First-principles data

Compound & System & Method & Remark & Result \\
\hline
Si–Si bond scission by aqueous HF$_{2}$⁻ in SiH$_{2}$(OH)-Si(SiH$_{3}$)$_{2}$GeH$_{3}$ (SiGe cluster model) & 3 added explicit waters, c(etchant) = 1 mol/L, along the associative path & ωB97M-V/C-PCM//B3LYP-D4 & this method missed its lab check; the change with temperature is unreliable; rough, as its top isn't a saddle & log10 of the per-bond transition state theory rate in s⁻¹ at 80 °C in 1 M etchant 1.5 \\
attack of H$_{3}$PO$_{4}$ on SiF$_{3}$-OTi(OH)$_{3}$ (a cluster representing titanium silicate) that breaks the Si–O bond in water & 3 added explicit waters, c(etchant) = 1 mol/L, along the associative path & r2SCAN-D4/SMD//B3LYP-D4 & this method missed its lab check; the change with temperature is unreliable; the vibrations don't confirm a saddle; the metal has fewer neighbors than in many solids, so may react far more easily than its film; the metal may hold too few waters; forms with a further bridge, which can be much lower, were left out & log10 of the per-bond transition state theory rate in s⁻¹ at 80 °C in 1 M etchant 6.1; log10 of the per-bond transition state theory rate in s⁻¹ at 160 °C in 1 M etchant 5.6 \\
aqueous-phase scission of the Si-O linkage by H$_{3}$PO$_{4}$ in the Si(CH$_{3}$)(OH)$_{2}$-OSiH$_{3}$ cluster representing a low-κ SiCOH dielectric & 2 added explicit waters, c(etchant) = 1 mol/L, along the associative path & PBE0-D3(BJ)/SMD//B3LYP-D4 & this method missed its lab check; the change with temperature is unreliable & log10 of the per-bond transition state theory rate in s⁻¹ at 80 °C in 1 M etchant 0.3; log10 of the per-bond transition state theory rate in s⁻¹ at 160 °C in 1 M etchant 0.9 \\
OH⁻-induced splitting of Si(GeH$_{3}$)(OH)$_{2}$-GeH$_{3}$ (SiGe model cluster) at its Si–Ge bond under aqueous conditions & 2 added explicit waters, c(etchant) = 1 mol/L, along the associative path & PBE0-D3(BJ)/SMD//B3LYP-D4 & this method missed its lab check; the change with temperature is unreliable; ωB97M-V's barriers for Ge and SiGe are far above those from measured etch rates & log10 of the per-bond transition state theory rate in s⁻¹ at 80 °C in 1 M etchant 4.0 \\
Si-C scission of Si(OH)$_{3}$-C$_{6}$H$_{5}$ by undissociated HF in water, modelling a low-k film before or after plasma exposure & 3 additional explicit water molecules, 1 M etchant, direct pathway without adduct formation & LC-ωPBE-D3(BJ)/SMD//B3LYP-D4 & this method missed its lab check; the change with temperature is unreliable & log10 of the per-bond transition state theory rate in s⁻¹ at 80 °C in 1 M etchant -7.8 \\
Si–Si bond-breaking reaction in H2O solution between the OH⁻ anion and a corner Si(OH)-Si unit of the H-saturated Si10 cage representing a silicon (111) facet & 3 added explicit waters, c(etchant) = 1 mol/L, along the associative path & PBE0-D3(BJ)/SMD//B3LYP-D4 & this method missed its lab check; the change with temperature is unreliable & log10 of the per-bond transition state theory rate in s⁻¹ at 80 °C in 1 M etchant 3.0 \\
NH$_{4}$⁺-assisted In–O cleavage by aqueous HF$_{2}$⁻ in the In(OH)$_{2}$(H$_{2}$O)-OIn(OH)$_{2}$(H$_{2}$O) model of In$_{2}$O$_{3}$ & 3 additional explicit water molecules, 1 M preassociated etchant, incoming ligand binds to the metal first & LC-ωPBE-D3(BJ)/SMD//B3LYP-D4 & this method missed its lab check; the change with temperature is unreliable; the metal has fewer neighbors than in many solids, so may react far more easily than its film; the metal may hold too few waters; ωB97M-V's barriers on metals are below measured ones; forms with a further bridge, which can be much lower, were left out & log10 of the reaction rate per bond in 1/s from the Eyring equation at 80 °C with the preassociated etchant complex at 1 M 4.6 \\
silicon nitride wet-etch step in which aqueous H$_{3}$O⁺ breaks the Si-N bond of the model cluster Si(OH)$_{3}$-NHSiH$_{3}$ by acid hydrolysis & 2 added explicit waters, c(etchant) = 1 mol/L, along the associative path & ωB97M-V/C-PCM//B3LYP-D4 & this method missed its lab check; the change with temperature is unreliable; ωB97M-V's Si-N barriers are far below those from measured etch rates & log10 of the per-bond transition state theory rate in s⁻¹ at 80 °C in 1 M etchant 6.2; log10 of the per-bond transition state theory rate in s⁻¹ at 160 °C in 1 M etchant 5.8 \\
OH⁻-induced splitting of WO$_{2}$(OH)-OWO$_{2}$OH (WO$_{3}$ model cluster) at its W–O bond under aqueous conditions & 6 additional explicit water molecules, 1 M etchant, hydrolysis & r2SCAN-D4/SMD//B3LYP-D4 & this method missed its lab check; the change with temperature is unreliable; the metal has fewer neighbors than in many solids, so may react far more easily than its film; the metal may hold too few waters; ωB97M-V's barriers on metals are below measured ones; forms with a further bridge, which can be much lower, were left out & log10 of the per-bond transition state theory rate in s⁻¹ at 80 °C in 1 M etchant 7.2 \\
HF$_{2}$⁻-induced splitting of SiH$_{2}$(GeH$_{3}$)-GeH$_{3}$ (SiGe model cluster) at its Si–Ge bond under aqueous conditions & 2 added explicit waters, c(etchant) = 1 mol/L, along the associative path & ωB97M-V/C-PCM//B3LYP-D4 & this method missed its lab check; the change with temperature is unreliable; ωB97M-V's barriers for Ge and SiGe are far above those from measured etch rates & log10 of the per-bond transition state theory rate in s⁻¹ at 80 °C in 1 M etchant -0.7 \\
aqueous-phase oxidation of AlCl2(H2O)-PH2 (a model cluster for AlP) with Br2 at the Al-P bond & 3 extra explicit H2O, [etchant] = 1 M, multistep oxidation pathway & PBE0-D3(BJ)/SMD//B3LYP-D4 & this method missed its lab check; the change with temperature is unreliable; rough, as its top isn't a saddle; the metal has fewer neighbors than in many solids, so may react far more easily than its film; the metal may hold too few waters; ωB97M-V's barriers on metals are below measured ones & log10 of the per-bond transition state theory rate in s⁻¹ at 80 °C in 1 M etchant 11.6 \\
the aqueous cleavage of the Si-O bond of SiF3-OSi(OH)3 (a cluster model of SiO2) by water & 1 further explicit water, in pure water, associative path & r2SCAN-D4/SMD//B3LYP-D4 & this method missed its lab check; the change with temperature is unreliable; the vibrations don't confirm a saddle & log10 of the per-bond transition state theory rate in s⁻¹ at 80 °C in pure H2O 5.4; log10 of the per-bond transition state theory rate in s⁻¹ at 160 °C in pure H2O 5.2 \\
OH⁻-induced splitting of Ge(OGeH$_{3}$)(OH)$_{2}$-OGeH$_{3}$ (GeO$_{2}$ model cluster) at its Ge–O bond under aqueous conditions & 3 added explicit waters, c(etchant) = 1 mol/L, along the associative path & LC-ωPBE-D3(BJ)/SMD//B3LYP-D4 & this method missed its lab check; the change with temperature is unreliable & log10 of the per-bond transition state theory rate in s⁻¹ at 80 °C in 1 M etchant 5.5 \\
splitting of Si(OSiH$_{3}$)$_{2}$(CH$_{3}$)–OSiH$_{3}$ (a cluster mimicking low-k organosilica) at the Si–O bond by H$_{3}$PO$_{4}$ and H$_{3}$O⁺ acting together in water & explicit solvation by 3 extra waters, 1 molar etchant in preassociated form, direct channel, not via an adduct & PBE0-D3(BJ)/SMD//B3LYP-D4 & this method missed its lab check; the change with temperature is unreliable & log10 of the reaction rate per bond in 1/s from the Eyring equation at 80 °C with the preassociated etchant complex at 1 M -0.7; log10 of the reaction rate per bond in 1/s from the Eyring equation at 160 °C with the preassociated etchant complex at 1 M -0.1 \\
the aqueous cleavage of the Sc-O bond of ScCl2(H2O)-OSc(OH)2(H2O) (a cluster model of Sc2O3) by HF with H3O⁺ & 3 further explicit waters, etchant at 1 mol/L, its parts already together, a path on which the metal first binds the new group & PBE0-D3(BJ)/SMD//B3LYP-D4 & this method missed its lab check; the change with temperature is unreliable; the metal has fewer neighbors than in many solids, so may react far more easily than its film; the metal may hold too few waters; ωB97M-V's barriers on metals are below measured ones; forms with a further bridge, which can be much lower, were left out & log10 of the reaction rate per bond in 1/s from the Eyring equation at 80 °C with the preassociated etchant complex at 1 M 6.1 \\
Si–Si bond-breaking reaction in H2O solution between the NH$_{2}$O⁻ anion and a corner SiF-Si unit of the H-saturated Si10 cage representing a silicon (111) facet & 3 added explicit waters, c(etchant) = 1 mol/L, along the associative path & ωB97M-V/C-PCM//B3LYP-D4 & this method missed its lab check; the change with temperature is unreliable & log10 of the per-bond transition state theory rate in s⁻¹ at 80 °C in 1 M etchant 5.7 \\
Si–Si bond rupture in aqueous medium with HF$_{2}$⁻ as the etching species (silicon represented by the cluster SiH$_{2}$(SiH$_{3}$)–SiH$_{3}$) & 2 added explicit waters, c(etchant) = 1 mol/L, along the associative path & r2SCAN-D4/SMD//B3LYP-D4 & this method missed its lab check; the change with temperature is unreliable & log10 of the per-bond transition state theory rate in s⁻¹ at 80 °C in 1 M etchant -2.9 \\
the aqueous cleavage of the Si-O bond of SiF3-OSiH3 (a cluster model of SiO2) by HF & 4 further explicit waters, etchant at 1 mol/L, associative path & PBE0-D3(BJ)/SMD//B3LYP-D4 & this method missed its lab check; the change with temperature is unreliable & log10 of the per-bond transition state theory rate in s⁻¹ at 80 °C in 1 M etchant 7.3 \\
aqueous cleavage of the Si-Sb bond of SiF3-SbH2 (a cluster model of antimony-doped silicon) by HF & 3 added explicit waters, c(etchant) = 1 mol/L, along the associative path & r2SCAN-D4/SMD//B3LYP-D4 & this method missed its lab check; the change with temperature is unreliable & log10 of the per-bond transition state theory rate in s⁻¹ at 80 °C in 1 M etchant 3.5 \\
rupture of the Si–Ge linkage of Si(GeH$_{3}$)(OH)$_{2}$-GeH$_{3}$ (a molecular model of SiGe) on attack by HF together with HCl in water & associative reaction path, 1 M etchant as a preformed complex, 3 added explicit waters & LC-ωPBE-D3(BJ)/SMD//B3LYP-D4 & this method missed its lab check; ωB97M-V's barriers for Ge and SiGe are far above those from measured etch rates & log10 of the reaction rate per bond in 1/s from the Eyring equation at 25 °C with the preassociated etchant complex at 1 M -4.2 \\
aqueous H$_{2}$O$_{2}$/H$_{3}$O⁺ oxidation of the Ge-Si bond in the SiGe model cluster GeH$_{2}$(SiH$_{3}$)-SiH$_{3}$ & 3 additional explicit water molecules, 1 M preassociated etchant, single-step oxidation & LC-ωPBE-D3(BJ)/SMD//B3LYP-D4 & this method missed its lab check; the change with temperature is unreliable; ωB97M-V's barriers for Ge and SiGe are far above those from measured etch rates & log10 of the reaction rate per bond in 1/s from the Eyring equation at 80 °C with the preassociated etchant complex at 1 M -10.2 \\
aqueous reaction of H$_{3}$PO$_{4}$ with SiF$_{3}$–N(SiH$_{3}$)$_{2}$ (a molecular model of silicon nitride) to cleave the Si–N linkage & +1 explicit H2O, [etchant] = 1 M, associative route & LC-ωPBE-D3(BJ)/SMD//B3LYP-D4 & this method missed its lab check; the change with temperature is unreliable; ωB97M-V's Si-N barriers are far below those from measured etch rates & log10 of the per-bond transition state theory rate in s⁻¹ at 80 °C in 1 M etchant 5.8; log10 of the per-bond transition state theory rate in s⁻¹ at 160 °C in 1 M etchant 5.1 \\
the aqueous cleavage of the Si-O bond of Si-OH at a corner of the cube Si8O12, whose other corners bear H (a cluster model of SiO2) by water (helped by H3PO4) & 3 further explicit waters, etchant at 1 mol/L, associative path & LC-ωPBE-D3(BJ)/SMD//B3LYP-D4 & this method missed its lab check; the change with temperature is unreliable & log10 of the per-bond transition state theory rate in s⁻¹ at 80 °C in 1 M etchant -0.7; log10 of the per-bond transition state theory rate in s⁻¹ at 160 °C in 1 M etchant -0.3 \\
Ti(OH)$_{3}$–OTi(OH)$_{3}$ + H2O (aqueous Ti–O cleavage, TiO$_{2}$ cluster model) & hydrolysis in pure water, 6 additional explicit water molecules & LC-ωPBE-D3(BJ)/SMD//B3LYP-D4 & this method missed its lab check; the change with temperature is unreliable; the metal has fewer neighbors than in many solids, so may react far more easily than its film; the metal may hold too few waters; ωB97M-V's barriers on metals are below measured ones; forms with a further bridge, which can be much lower, were left out & log10 of the per-bond transition state theory rate in s⁻¹ at 80 °C in pure H2O 7.4; log10 of the per-bond transition state theory rate in s⁻¹ at 160 °C in pure H2O 6.2 \\